Calculated properties

| formula | space group | functional | V/N [Å³/atom] |
|---|---|---|---|
| Sc5SbS5Cl8 | Pm | r2SCAN+rVV10 | 27.8 |